Calculated properties

## PtSTe [P3̄m1], neutral S antisite on the Pt site (next to 6 S), 24-atom cell, chemical potentials of the pure elements
LDA results
remark: doubtful: it includes the strain energy of another functional's geometry
formation energy E_f: 1.61 eV

## NiCo₃Si₈ [Pm3̄m], neutral Co-site vacancy, 24-atom cell, chemical potentials of the pure elements
LDA results
remark: doubtful: it includes the strain energy of another functional's geometry
formation energy E_f: 3.09 eV

## C54 TiSi2 [Fddd], neutral Si-on-Ti antisite, under -3% of biaxial strain in the (010) plane, 36-atom cell, Si-rich
SevenNet-l3i5 (machine-learned potential) results
formation energy E_f: 1.45 eV

## Nb₄TiCN₄ [C2/m], neutral C interstitial, 30-atom cell, chemical potentials of the pure elements
GGA-PBE results
remark: doubtful: it includes the strain energy of another functional's geometry
formation energy E_f: 4.76 eV

## TiN, neutral N-site vacancy, supercell size: 32 atoms, chemical potential limit: Ti-rich
PBE+rVV10L results
remark: doubtful: it includes the strain energy of another functional's geometry
formation energy E_f: -0.89 eV

## NaNCO [R3m], neutral Na-site vacancy, 52-atom cell, chemical potentials of the pure elements
GGA-PBE results
formation energy E_f: 4.56 eV

## SnGe₂SeTe₂ [P3m1], neutral Ge antisite on the Se site, 24-atom cell, chemical potentials of the pure elements
RPBE results
remark: doubtful: it includes the strain energy of another functional's geometry
formation energy E_f: 1.62 eV

## WSSe [P-3m1], neutral Se-on-S antisite, 24-atom cell, from the pure elements
PET-OMat-S+D3(BJ) (machine-learned potential) results
formation energy E_f: 0.57 eV